[PBEsol] Ag5 Br4 F1 (I4/mmm): formation energy = -0.4 eV per atom
[LDA] Br1 Hg2 P1 (R3m), +3% (0001) biaxial strain, out-of-plane dimension fixed: density of states within about 0.2 eV of the Fermi level = 0.103 states/eV per atom, energy relative to the unstrained cell = 19.42 meV/atom, mean in-plane stress, positive in tension = 3.466 GPa
[PBEsol] In1 N3 Sc2 (C2/m), uniaxial strain ε = +0.75% along [001]: energy relative to the unstrained cell = 0.600 meV/atom, uniaxial stress, positive in tension = 2.365 GPa
[PBE] In5AlN6 (R3), -3.6% biaxial strain in the (0001) plane: mean in-plane stress, positive in tension = -10.54 GPa
[PET-MAD-S 1.6 (machine-learned potential)] ordered Sc0.25In0.75N (Cm): formation energy = -0.6 eV per atom
[LDA] Bi1 Ga1 In2 Sb2 (Imm2), uniaxial strain ε = -3% along [001]: uniaxial stress, positive in tension = -1.066 GPa
[MACE-MPA-0 (machine-learned potential)] SrCaSb4O12 (P-31m): bulk modulus = 94 GPa
[PET-OMat-S (machine-learned potential)] Fe2 Pd1 Pt1 (P4mm) (remark: without LO-TO splitting): highest zone-center phonon frequency = 252 cm⁻¹
[SevenNet-0 (machine-learned potential)] erbium niobate (I-4m2), biaxial ε∥ = +4.5%, (001) plane: energy relative to the unstrained cell = 41.01 meV/atom, mean in-plane stress, positive in tension = 9.565 GPa
[LDA] cubic barium zirconate, biaxial ε∥ = +1.6%, (110) plane: lowest optical phonon at the zone centre (negative if imaginary) = 79.42 cm⁻¹, mean electronic relative permittivity = 4.925 [observed: unstrained BaZrO3 (Pm-3m): electronic permittivity = 4]
[PBEsol] C5 Hf2 W1 Zr2 (R-3m), biaxial ε∥ = -1%, (0001) plane: lattice constant a = 3.198 Å, lattice constant c = 39.92 Å, density = 11.04 g/cm³, mean distance to the nearest neighbour = 2.258 Å, shortest distance from Zr to its first shell of neighbours = 2.299 Å, longest distance from Zr to its first shell of neighbours = 2.315 Å
[r2SCAN] strontium hafnate (Cmcm): volume = 14 Å³ per atom